## pyrophanite (MnTiO3) (R-3)
r2SCAN+U with the gap of HSE06, with independent particles results
extinction coefficient k of the film at 365 nm: 0.03
film n at 365 nm: 2.80

## InAl3As4 (P-43m)
r2SCAN with the gap of HSE06, with independent particles results
extinction coefficient k of the film at 365 nm: 0.86
film n at 365 nm: 4.07

## Ir2InO6 (P21/m, #11)
r2SCAN with the gap of HSE06, with independent particles results
extinction coefficient k of the film at 365 nm: 1.16
film n at 365 nm: 2.13

## NiCoSi4 (R-3m, #166)
r2SCAN, with independent particles results
extinction coefficient k of the film at 365 nm: 2.28
film n at 365 nm: 3.28

## Sc3Te4 (R3m, #160)
r2SCAN+rVV10, with independent particles results
extinction coefficient k of the film at 365 nm: 1.64
film n at 365 nm: 2.50

## theta-dinickel silicide
r2SCAN, with independent particles results
extinction coefficient k of the film at 365 nm: 1.71
film n at 365 nm: 2.45

## alpha-quartz-type ferric orthophosphate (P3121, #152)
r2SCAN with the gap of HSE06, with independent particles results
extinction coefficient k of the film at 365 nm: 0.00
film n at 365 nm: 1.85

## Ru2VSi (Fm-3m)
r2SCAN, with independent particles results
extinction coefficient k of the film at 365 nm: 3.61
film n at 365 nm: 4.09